Calculated properties

We ran HSEsol on Eu2PtCuAl4 [No. 38] and found that its V/N is 20.6 Å3/atom.
We ran rev-vdW-DF2 on Ta3W [Immm] and found that its V/N is 17.4 Å3/atom.
When Sr2Co3O5 [No. 65] is calculated with PBEsol (remark: doubtful), the V/N is 12.6 Å3/atom.
We ran EAM (force field) on Ti2Ag [No. 139] and found that its V/N is 17.9 Å3/atom.